Simulation summary

## Ge3C2 (space group Imm2), (110) surface, 8.1 Å film
LDA results
ionization potential (IP): 4.6 eV

## Hg2NaRbBr6 (space group R-3, rhombohedral), (11-20)-oriented surface, 7.1 Å film
vdW-DF2 results
remark: doubtful: the cells may differ in a second way, such as a distortion that only some of them made, so their differences needn't come from the stated change
ionization potential (IP): 6.9 eV

## CuSrO6I (space group P312, trigonal), (11-20)-oriented surface, 5.1 Å film
PBEsol results
ionization potential (IP): 6.1 eV

## PtSnTiS6 (space group R3, rhombohedral), free-standing 2D crystal, 1 layer
LDA results
remark: doubtful
ionization potential (IP): 6.7 eV

## orthorhombic perovskite yttrium indium oxide, (001)-oriented surface, 5.5 Å film
r2SCAN+D3(BJ) results
ionization potential (IP): 6.1 eV

## BaTeI (space group Immm, orthorhombic), (010)-oriented surface, 13.0 Å film
r2SCAN results
ionization potential (IP): 5.0 eV

## sodium monophosphide (space group P212121, orthorhombic), (001)-oriented surface, 5.0 Å film
PBEsol results
ionization potential (IP): 2.8 eV

## AuYbSb, (10-10)-oriented slab, about 8 Å thick
r2SCAN results
remark: 4f levels left out
ionization potential (IP): 4.4 eV

## PbGaIO6 (space group P312, trigonal), (11-20)-oriented surface, 7.8 Å film
r2SCAN+rVV10 results
ionization potential (IP): 7.4 eV

## PbCd2Se3 (space group C2/c), (010) surface, 6.2 Å film
LDA results
ionization potential (IP): 4.5 eV

## RbUAuTe3 (space group Cmcm), (110) surface, 4.2 Å film
PBEsol results
ionization potential (IP): 3.9 eV

## diamond cubic Si (space group Fd-3m), (311) surface, 13.1 Å film, hydrogen-capped
r2SCAN results
ionization potential (IP): 5.0 eV

## Bi2MnMgS4Cl2 (space group C2/m, monoclinic), (010)-oriented surface, 5.7 Å film
r2SCAN results
remark: not the ground state
ionization potential (IP): 5.2 eV

## Al4InPAs4 (space group Cm, monoclinic), (010)-oriented surface, 6.1 Å film
r2SCAN results
ionization potential (IP): 5.6 eV

## Fr2HCl (space group R-3m, rhombohedral), (11-20)-oriented surface, 14.2 Å film
r2SCAN results
ionization potential (IP): 3.6 eV

## InLi2RbCl6 (space group R-3, rhombohedral), (11-20)-oriented surface, 6.4 Å film
HSE06 results
ionization potential (IP): 8.1 eV

## MnMg2Cl6, O dopant on a Cl site (next to 1 Mg and 2 Mn) in a sheet, 1 in 18
r2SCAN+rVV10 results
remark: doubtful
ionization potential (IP): 6.5 eV

## VCs2OF5 (space group I4mm, tetragonal), (100)-oriented surface, 9.3 Å film
PBEsol results
ionization potential (IP): 7.6 eV

## NaAgIn2Te4 (space group I-42m), (100) surface, 16.0 Å film
PBEsol+D3(BJ) results
ionization potential (IP): 4.6 eV

## PbMg2S3 (space group P-3m1, trigonal), (11-20)-oriented surface, 3.8 Å film
r2SCAN results
ionization potential (IP): 5.9 eV

## CuScBaSe3 (space group P21/m, monoclinic), (010)-oriented surface, 8.0 Å film
HSEsol results
ionization potential (IP): 5.4 eV

## As4S3Te3, free-standing 2D crystal
HSE06@PBE results
remark: doubtful
ionization potential (IP): 6.0 eV

## AsP (space group R-3m, rhombohedral), free-standing 2D crystal, 2 layers
rVV10 results
ionization potential (IP): 5.6 eV

## Mo2WSe3Te3, free-standing 2D crystal
HSE06 results
remark: doubtful
ionization potential (IP): 5.2 eV

## ScSH (space group P-6m2, hexagonal), (11-20)-oriented surface, 8.7 Å film
r2SCAN+D3(BJ)-ATM results
ionization potential (IP): 5.4 eV

## HfAg2BaSe4 (space group I222, orthorhombic), (001)-oriented surface, 12.7 Å film
PBEsol results
ionization potential (IP): 5.0 eV

## Ga2PSb (space group P3m1, trigonal), (11-20)-oriented surface, 4.1 Å film
HSE06 results
ionization potential (IP): 5.8 eV

## Mg2Cd3Te5 (space group Imm2), (100) surface, 9.2 Å film
PBEsol results
ionization potential (IP): 5.5 eV

## ZnHg2STe2 (space group I-4m2, tetragonal), (100)-oriented surface, 4.3 Å film
HSEsol results
ionization potential (IP): 5.6 eV

## ZnHg4S5 (space group I-4m2, tetragonal), (100)-oriented surface, 6.1 Å film
LDA results
ionization potential (IP): 5.7 eV

## Ga5As4Sb (space group I-4, tetragonal), (100)-oriented surface, 9.1 Å film
r2SCAN results
ionization potential (IP): 4.8 eV

## AlInSrGe2 (space group P3m1, trigonal), (11-20)-oriented surface, 8.7 Å film
HSE06 results
ionization potential (IP): 3.7 eV